DFT results

an isolated pair of neutral Kr and Sr atoms, lowest electronic state found, relative to the separate atoms
functional: scalar-relativistic CCSD(T)
remark: not checked against measurements
E_int at R = 2.6 Å: 1.158 eV
E_int at R = 2.8 Å: 0.683 eV
E_int at R = 3 Å: 0.432 eV
E_int at R = 3.25 Å: 0.261 eV
E_int at R = 3.5 Å: 0.162 eV
E_int at R = 3.75 Å: 0.097 eV

single gas-phase pair of neutral K and Au atoms, lowest electronic state found, relative to the separate atoms
functional: scalar-relativistic CCSD(T)
remark: not checked against measurements; less sure, as one determinant describes the pair poorly
E_int at R = 0.5 Å: 2060.0 eV

an isolated pair of neutral Ar and Mo atoms, lowest electronic state found, relative to the separate atoms
functional: scalar-relativistic MP2
remark: not checked against measurements
E_int at R = 0.35 Å: 3760.8 eV
E_int at R = 0.4 Å: 2623.9 eV
E_int at R = 0.45 Å: 1870.9 eV
E_int at R = 0.5 Å: 1377.2 eV
E_int at R = 0.6 Å: 800.4 eV
E_int at R = 0.7 Å: 492.8 eV

single gas-phase pair of neutral Kr and Pd atoms, lowest electronic state found, relative to the separate atoms
functional: scalar-relativistic LDA
remark: not checked against measurements
E_int at R = 0.7 Å: 804.4 eV
E_int at R = 0.8 Å: 495.0 eV
E_int at R = 0.9 Å: 302.5 eV
E_int at R = 1 Å: 184.8 eV
E_int at R = 1.1 Å: 114.4 eV
E_int at R = 1.2 Å: 71.85 eV

single gas-phase pair of neutral Ca and Ru atoms, lowest electronic state found, relative to the separate atoms
functional: scalar-relativistic ωB97M-V
remark: not checked against measurements
E_int at R = 1.2 Å: 41.01 eV
E_int at R = 1.3 Å: 24.59 eV
E_int at R = 1.4 Å: 14.14 eV
E_int at R = 1.5 Å: 7.656 eV
E_int at R = 1.6 Å: 3.826 eV
E_int at R = 1.8 Å: 0.717 eV

single gas-phase pair of neutral Y and I atoms, lowest electronic state found, relative to the separate atoms
functional: scalar-relativistic CCSD(T)
remark: not checked against measurements; less sure, as one determinant describes the pair poorly
E_int at R = 1.3 Å: 87.92 eV
E_int at R = 1.4 Å: 61.77 eV

an isolated pair of neutral Cd and In atoms, lowest electronic state found, relative to the separate atoms
functional: scalar-relativistic LDA
remark: not checked against measurements
E_int at R = 0.35 Å: 8926.8 eV
E_int at R = 0.4 Å: 6166.3 eV
E_int at R = 0.45 Å: 4462.8 eV
E_int at R = 0.5 Å: 3326.2 eV
E_int at R = 0.6 Å: 1892.4 eV
E_int at R = 0.7 Å: 1085.7 eV

single gas-phase pair of neutral Fe and Cu atoms, lowest electronic state found, relative to the separate atoms
functional: scalar-relativistic r2SCAN
remark: not checked against measurements
E_int at R = 0.6 Å: 615.4 eV
E_int at R = 0.7 Å: 346.3 eV
E_int at R = 0.8 Å: 206.0 eV
E_int at R = 0.9 Å: 125.3 eV
E_int at R = 1 Å: 76.07 eV
E_int at R = 1.1 Å: 46.31 eV

single gas-phase pair of neutral Ru and Cs atoms, lowest electronic state found, relative to the separate atoms
functional: scalar-relativistic CCSD(T)
remark: not checked against measurements
E_int at R = 2.4 Å: -0.519 eV

single gas-phase pair of neutral N and K atoms, lowest electronic state found, relative to the separate atoms
functional: scalar-relativistic PBE0
remark: not checked against measurements
E_int at R = 0.8 Å: 71.50 eV
E_int at R = 0.9 Å: 40.86 eV
E_int at R = 1 Å: 23.78 eV
E_int at R = 1.1 Å: 14.30 eV
E_int at R = 1.2 Å: 9.006 eV
E_int at R = 1.3 Å: 5.972 eV

single gas-phase pair of neutral Al and Ti atoms, lowest electronic state found, relative to the separate atoms
functional: scalar-relativistic Hartree-Fock
remark: not checked against measurements
E_int at R = 0.15 Å: 10040.9 eV
E_int at R = 0.2 Å: 5744.2 eV
E_int at R = 0.25 Å: 3623.0 eV
E_int at R = 0.3 Å: 2477.6 eV
E_int at R = 0.35 Å: 1737.8 eV
E_int at R = 0.4 Å: 1216.1 eV

single gas-phase pair of neutral Be and Br atoms, lowest electronic state found, relative to the separate atoms
functional: scalar-relativistic ωB97M-V
remark: not checked against measurements
E_int at R = 0.8 Å: 77.36 eV
E_int at R = 0.9 Å: 51.13 eV
E_int at R = 1 Å: 33.26 eV
E_int at R = 1.1 Å: 20.77 eV
E_int at R = 1.2 Å: 12.13 eV
E_int at R = 1.3 Å: 6.282 eV